* LuNd4Li5Se2S8 [P1, triclinic]: r2SCAN mass per unit volume 4.11 g/cm³, energy above the lowest-energy combination of other phases 38 meV per atom